DFT results

## bare Cu(111), ordered monolayer of the phosphonic acid C4H11O3P (R-PO(OH)2 → RPO3H* + ½ H2, R = butyl), 4.55 molecules per nm², 1 per cell
BEEF-vdW on rev-vdW-DF2 geometries results
remark: not checked against measurements
ΔE_rxn per molecule (vs uncoated surface + gas, negative if favourable): -1.16 eV
substrate work function before coating: 4.97 eV